{"compound": "SrTiTeO₆", "space_group": "P312", "method": "DFT (r2SCAN)", "crystal density [g/cm^3]": 4.76, "energy relative to competing phases [meV per atom]": -39, "cohesive energy (E_coh) [eV/atom]": 5.32}
{"compound": "NaPtGaO4", "space_group": "Imma", "method": "DFT (r2SCAN)", "crystal density [g/cm^3]": 7.10, "energy relative to competing phases [meV per atom]": -15, "cohesive energy (E_coh) [eV/atom]": 4.47}
{"compound": "Bi₇Ta₃O₁₈", "space_group": "C2/m", "method": "DFT (r2SCAN)", "crystal density [g/cm^3]": 9.33, "energy relative to competing phases [meV per atom]": 4, "cohesive energy (E_coh) [eV/atom]": 5.27, "observed": "Bi7Ta3O18 (phase not stated): density 9.395 g/cm³ (from XRD lattice parameters)"}
{"compound": "ScMo₂O₆", "space_group": "P4₂/mnm", "method": "hybrid DFT (HSE06)", "crystal density [g/cm^3]": 5.41, "energy relative to competing phases [meV per atom]": 72}
{"compound": "chalcopyrite CuGaSe₂", "method": "r²SCAN+rVV10", "crystal density [g/cm^3]": 5.62, "energy relative to competing phases [meV per atom]": -39, "cohesive energy (E_coh) [eV/atom]": 3.70, "observed": "density 5.56 g/cm³ (chalcopyrite), cohesive energy 3.456 eV per atom (mass spectrometry)"}
{"compound": "ScAuGe", "space_group": "P6₃mc", "method": "DFT (r2SCAN)", "crystal density [g/cm^3]": 9.33, "energy relative to competing phases [meV per atom]": -51, "cohesive energy (E_coh) [eV/atom]": 4.56, "electronic DOS g(EF) [per eV per atom]": 0.14}
{"compound": "YPd₂Ge", "space_group": "Pnma", "method": "DFT (r2SCAN)", "crystal density [g/cm^3]": 8.53, "energy relative to competing phases [meV per atom]": -16, "cohesive energy (E_coh) [eV/atom]": 4.99, "electronic DOS g(EF) [per eV per atom]": 0.34}
{"compound": "AgCu₂AsTe₄", "space_group": "I4̄2m", "method": "r²SCAN+rVV10", "crystal density [g/cm^3]": 6.18, "energy relative to competing phases [meV per atom]": 30, "cohesive energy (E_coh) [eV/atom]": 3.09, "electronic DOS g(EF) [per eV per atom]": 0.15}
{"compound": "Ca₃YPt₄", "space_group": "Pm", "method": "DFT (r2SCAN)", "crystal density [g/cm^3]": 9.09, "energy relative to competing phases [meV per atom]": 1, "cohesive energy (E_coh) [eV/atom]": 5.21, "electronic DOS g(EF) [per eV per atom]": 0.26}
{"compound": "Ta₅GeSi₂", "space_group": "I4/mcm", "method": "DFT (r2SCAN)", "crystal density [g/cm^3]": 13.41, "energy relative to competing phases [meV per atom]": -21, "cohesive energy (E_coh) [eV/atom]": 7.23, "electronic DOS g(EF) [per eV per atom]": 0.35}
{"compound": "Sc4IrTe", "space_group": "Pnma", "method": "r²SCAN+rVV10", "crystal density [g/cm^3]": 6.44, "energy relative to competing phases [meV per atom]": 1, "cohesive energy (E_coh) [eV/atom]": 5.41, "electronic DOS g(EF) [per eV per atom]": 0.72}
{"compound": "CaTaN₂", "space_group": "R3̄m", "method": "DFT (PBEsol)", "crystal density [g/cm^3]": 8.77, "energy relative to competing phases [meV per atom]": -46, "electronic DOS g(EF) [per eV per atom]": 0.30}
{"compound": "ordered SnTe₀.₅Se₀.₅", "space_group": "Pm", "method": "r²SCAN+rVV10", "crystal density [g/cm^3]": 6.06, "energy relative to competing phases [meV per atom]": 44, "cohesive energy (E_coh) [eV/atom]": 3.37, "electronic DOS g(EF) [per eV per atom]": 0.02}
{"compound": "In7Pb2", "space_group": "P-31m", "method": "DFT (r2SCAN)", "crystal density [g/cm^3]": 8.16, "energy relative to competing phases [meV per atom]": 10, "cohesive energy (E_coh) [eV/atom]": 2.48, "electronic DOS g(EF) [per eV per atom]": 0.46}
{"compound": "Zr₅CuIn₃", "space_group": "P6̄2m", "method": "DFT (r2SCAN)", "crystal density [g/cm^3]": 7.43, "energy relative to competing phases [meV per atom]": 35, "cohesive energy (E_coh) [eV/atom]": 4.72, "electronic DOS g(EF) [per eV per atom]": 0.82}
{"compound": "NaBaFe4As4", "space_group": "Cmmm", "method": "DFT (r2SCAN)", "crystal density [g/cm^3]": 5.50, "energy relative to competing phases [meV per atom]": -4, "cohesive energy (E_coh) [eV/atom]": 3.82, "electronic DOS g(EF) [per eV per atom]": 0.44}
{"compound": "Mg₂CdZnSe₄", "space_group": "I4̄", "method": "DFT (r2SCAN)", "crystal density [g/cm^3]": 4.34, "energy relative to competing phases [meV per atom]": 12, "cohesive energy (E_coh) [eV/atom]": 3.14}
{"compound": "Sr₃HoRhO₆", "space_group": "R3̄c", "method": "r²SCAN+rVV10", "crystal density [g/cm^3]": 6.76, "energy relative to competing phases [meV per atom]": -62}
{"compound": "Mg7SiN6", "space_group": "Ibam", "method": "DFT (r2SCAN)", "crystal density [g/cm^3]": 2.96, "energy relative to competing phases [meV per atom]": 83, "cohesive energy (E_coh) [eV/atom]": 4.21}
{"compound": "Ti8Al4CN3", "space_group": "P-3m1", "method": "DFT (r2SCAN)", "crystal density [g/cm^3]": 4.27, "energy relative to competing phases [meV per atom]": 3, "cohesive energy (E_coh) [eV/atom]": 5.78, "electronic DOS g(EF) [per eV per atom]": 0.45}
{"compound": "TaW8", "space_group": "I4/mmm", "method": "vdW-DF-cx", "crystal density [g/cm^3]": 19.14, "energy relative to competing phases [meV per atom]": 2, "electronic DOS g(EF) [per eV per atom]": 0.36}
{"compound": "AuCu3-type USn₃", "method": "DFT (r2SCAN)", "crystal density [g/cm^3]": 9.67, "energy relative to competing phases [meV per atom]": -7, "cohesive energy (E_coh) [eV/atom]": 4.06, "electronic DOS g(EF) [per eV per atom]": 0.75, "observed": "density 9.95 g/cm³ (L12)"}
{"compound": "PdAsSe", "space_group": "P2₁3", "method": "r²SCAN+rVV10", "crystal density [g/cm^3]": 7.56, "energy relative to competing phases [meV per atom]": -55, "cohesive energy (E_coh) [eV/atom]": 3.80, "electronic DOS g(EF) [per eV per atom]": 0.51, "observed": "PdAsSe (kalungaite, Pa-3): density 7.59 g/cm³ (calculated from X-ray cell, natural mineral)"}
{"compound": "ErCoRu", "space_group": "Imma", "method": "DFT (r2SCAN)", "crystal density [g/cm^3]": 11.11, "energy relative to competing phases [meV per atom]": -2, "electronic DOS g(EF) [per eV per atom]": 0.54}
{"compound": "Nb₃Te₄", "space_group": "P6₃/m", "method": "DFT (r2SCAN)", "crystal density [g/cm^3]": 7.07, "energy relative to competing phases [meV per atom]": -41, "cohesive energy (E_coh) [eV/atom]": 4.61, "electronic DOS g(EF) [per eV per atom]": 0.48}
{"compound": "Al", "method": "DFT (r2SCAN)", "crystal density [g/cm^3]": 2.83, "energy relative to competing phases [meV per atom]": 0, "cohesive energy (E_coh) [eV/atom]": 3.60, "electronic DOS g(EF) [per eV per atom]": 0.37, "observed": "density 2.699 g/cm³ (298 K, hard drawn), cohesive energy 3.39 eV per atom (0 K)"}
{"compound": "Zr₃TaC₃N", "space_group": "R3m", "method": "DFT (r2SCAN)", "crystal density [g/cm^3]": 8.53, "energy relative to competing phases [meV per atom]": 9, "cohesive energy (E_coh) [eV/atom]": 7.79, "electronic DOS g(EF) [per eV per atom]": 0.23}
{"compound": "MnIr₂", "space_group": "Immm", "method": "DFT (r2SCAN)", "crystal density [g/cm^3]": 17.60, "energy relative to competing phases [meV per atom]": 95, "cohesive energy (E_coh) [eV/atom]": 6.06, "electronic DOS g(EF) [per eV per atom]": 0.85}
{"compound": "Ba₇Cu₅", "space_group": "C2/m", "method": "DFT (r2SCAN)", "crystal density [g/cm^3]": 4.47, "energy relative to competing phases [meV per atom]": 143, "cohesive energy (E_coh) [eV/atom]": 2.70, "electronic DOS g(EF) [per eV per atom]": 0.76}
{"compound": "MnSbSe₂Cl", "space_group": "C2/m", "method": "DFT (r2SCAN)", "crystal density [g/cm^3]": 4.84, "energy relative to competing phases [meV per atom]": 15, "cohesive energy (E_coh) [eV/atom]": 3.23}
{"compound": "C₄H₇AsO₂S₂", "space_group": "Fdd2", "method": "r²SCAN+rVV10", "crystal density [g/cm^3]": 2.25, "energy relative to competing phases [meV per atom]": 159, "cohesive energy (E_coh) [eV/atom]": 4.21}
{"compound": "Sr₂ZnTeO₆", "space_group": "C2/m", "method": "DFT (r2SCAN)", "crystal density [g/cm^3]": 6.14, "energy relative to competing phases [meV per atom]": 6, "cohesive energy (E_coh) [eV/atom]": 4.66}